{"formula": "Ca(OH)2·H2O", "sg": "Pm", "case": "species: H2O, start: crystal", "xc": "r2SCAN+rVV10", "mass loss as H2O in the first decomposition step [%]": 19.6}